At the PET-OMat-S (machine-learned potential) level, Fe2Mn (P-3m1) shows a second-order elastic constant C44 of 67.39 GPa, a Poisson's ratio νH in the Hill approximation of 0.322, a longitudinal acoustic velocity (polycrystalline average) of 5.894 km s⁻¹, a polycrystalline shear wave velocity of 3.021 km s⁻¹ and a θD from elastic constants of 450.7 K.

At the PET-MAD-S 1.6 (machine-learned potential) level, BaRuIrAs2 (I-4m2) shows a second-order elastic constant C44 of 29.30 GPa, a Poisson's ratio νH in the Hill approximation of 0.266, a longitudinal acoustic velocity (polycrystalline average) of 3.926 km s⁻¹, a polycrystalline shear wave velocity of 2.217 km s⁻¹ and a θD from elastic constants of 264.0 K.

According to EAM (force field), Ta3W4Mo2 (P-3m1) has a second-order elastic constant C44 of 112.0 GPa, a Poisson's ratio νH in the Hill approximation of 0.304, a longitudinal acoustic velocity (polycrystalline average) of 4.994 km s⁻¹, a polycrystalline shear wave velocity of 2.652 km s⁻¹ and a θD from elastic constants of 347.1 K.

According to PET-MAD-S 1.6 (machine-learned potential), CaSc4Pd5 (P4/mmm) has a second-order elastic constant C44 of 32.72 GPa, a Poisson's ratio νH in the Hill approximation of 0.322, a longitudinal acoustic velocity (polycrystalline average) of 4.451 km s⁻¹, a polycrystalline shear wave velocity of 2.281 km s⁻¹ and a θD from elastic constants of 286.7 K.

According to DFT (r2SCAN), L12 MnNi3 has a second-order elastic constant C44 of 142.2 GPa, a largest atomic spin magnetic moment of 3.621 μ_B, a Poisson's ratio νH in the Hill approximation of 0.280, a longitudinal acoustic velocity (polycrystalline average) of 6.055 km s⁻¹, a polycrystalline shear wave velocity of 3.346 km s⁻¹ and a θD from elastic constants of 496.3 K. When MnNi3 (Pm-3m) is measured, the ordered moment is 3.2 μB (for Mn, ordered alloy).

According to DFT (PBEsol), Hg2Zn3Se4Te (R3m) has a second-order elastic constant C44 of 17.67 GPa, a Poisson's ratio νH in the Hill approximation of 0.339, a longitudinal acoustic velocity (polycrystalline average) of 3.501 km s⁻¹, a polycrystalline shear wave velocity of 1.728 km s⁻¹ and a θD from elastic constants of 195.0 K.

At the MACE-MPA-0 (machine-learned potential) level, SrLaPt2P2 (P-3m1) shows a second-order elastic constant C44 of 35.47 GPa, a Poisson's ratio νH in the Hill approximation of 0.315, a longitudinal acoustic velocity (polycrystalline average) of 4.214 km s⁻¹, a polycrystalline shear wave velocity of 2.192 km s⁻¹ and a θD from elastic constants of 261.8 K.

At the rVV10 level, NbSe2H (R3m) shows a second-order elastic constant C44 of 12.29 GPa and a Poisson's ratio νH in the Hill approximation of 0.257.